Simulation summary

* Al [Fm-3m], randomly placed Ni atoms on Al sites, 12.0 per 100 lattice sites: PBEsol mass per unit volume 3.39 g/cm3, volume dilatation referred to a perfect lattice of as many sites (uncertain by no less than 0.5 percentage points) -7.0 %
* solid Cd(C8H18O4)(hfac)2 (C8H18O4 has SMILES COCCOCCOCCOC), molecular crystal, space group Pna21, 4 formula units per primitive cell: rev-vdW-DF2 volumetric mass density 1.810 g/cm3, shortest of the three unit-cell edge lengths 11.713 angstrom, second-smallest lattice parameter, median(a, b, c) 14.329 angstrom, longest lattice parameter 15.412 angstrom, lowest zone-centre optical phonon wavenumber 9 cm⁻¹
* Cu [Fm-3m], random substitution of copper by antimony, c = 12.0/100 per lattice site: PBEsol (remark: the lattice partly rebuilt itself on relaxing; a cell changed shape, which a film might not allow) mass per unit volume 9.16 g/cm3, volume dilatation referred to a perfect lattice of as many sites (uncertain by no less than 0.5 percentage points) 13.6 %